Calculations on trigonal Cs<sub>5</sub>RbI<sub>6</sub> in P-3m1 with DFT (LDA) (remark: doubtful: it includes the strain energy of another functional's geometry) yield a formation enthalpy of -1.81 eV per atom.
Calculations on orthorhombic MgAl<sub>2</sub> in Cmmm with PET-OMat-S (machine-learned potential) yield a formation enthalpy of 0.01 eV per atom.
With DFT (PBEsol), we obtain for trigonal In<sub>2</sub>NP in P3m1 a formation enthalpy of 0.06 eV per atom.
Calculations on rock-salt MgSe with PET-OMAD-S+D3(BJ) (machine-learned potential) yield a formation enthalpy of -1.30 eV per atom. Experiment gives it a formation enthalpy of -272 kJ/mol (NaCl type (B1), 298 K).
With PBEsol+D3(BJ), we obtain for Cd5MgS5Se in P31m (remark: doubtful: it includes the strain energy of another functional's geometry) a formation enthalpy of -0.76 eV per atom.
With DFT (PBE), we obtain for monoclinic ordered AlP<sub>0.375</sub>As<sub>0.625</sub> in Cm (Cm order with 33% unlike pairs) a formation enthalpy of -0.53 eV per atom.
Calculations on Ti2S3Se in P-3m1 with PBE+D3(BJ) yield a formation enthalpy of -1.34 eV per atom.
With LAK, we obtain for trigonal TiTa<sub>2</sub>Nb<sub>3</sub>N<sub>6</sub> in P3m1 (remark: doubtful: it includes the strain energy of another functional's geometry) a formation enthalpy of -1.30 eV per atom.
With DFT (LDA), we obtain for trigonal ordered AlSe<sub>0.75</sub>S<sub>0.25</sub> in P3m1 (remark: doubtful: it includes the strain energy of another functional's geometry) a formation enthalpy of -0.74 eV per atom.
Calculations on hexagonal HfNbN<sub>2</sub> in P-6m2 with DFT (PBE) yield a formation enthalpy of -1.59 eV per atom.
Calculations on monoclinic InGa<sub>4</sub>AlN<sub>6</sub> in Cm with PET-OMat-S (machine-learned potential) yield a formation enthalpy of -0.54 eV per atom.
With DFT (LDA), we obtain for orthorhombic Ta<sub>2</sub>NbVO<sub>10</sub> in Pmm2 (remark: doubtful: it includes the strain energy of another functional's geometry) a formation enthalpy of -2.93 eV per atom.
Calculations on rhombohedral LuGaO<sub>3</sub> in R3c with DFT (LDA) yield a formation enthalpy of -3.05 eV per atom.
Calculations on tetragonal ZrSiO<sub>4</sub> in I-4m2 with DFT (PBEsol) yield a formation enthalpy of -2.94 eV per atom. In the lab, ZrSiO4 (zircon, I41/amd) shows a formation enthalpy of -2033.4 kJ/mol.
With DFT (LDA), we obtain for cubic Rb<sub>4</sub>SeS<sub>4</sub> in P-43m (remark: doubtful: it includes the strain energy of another functional's geometry) a formation enthalpy of -0.84 eV per atom.
Calculations on Cd3Sn2MgS6 in P4mm with rVV10 yield a formation enthalpy of -0.49 eV per atom.